Calculated properties

Formula	Symmetry	Case	Method	Remark	Mean Ru–neighbor distance (12 nearest neighbors) [Å]
orthorhombic PtRuV₂	No. 47	(1,1) superlattice	DFT (r2SCAN)	-	2.672
Cr2Fe4CoRu	P-4m2	1 + 1 superlattice	DFT (PBEsol)	doubtful	2.518
orthorhombic Cr₂Rh₅Ru₅	No. 47	(1,1) superlattice	DFT (r2SCAN)	-	2.673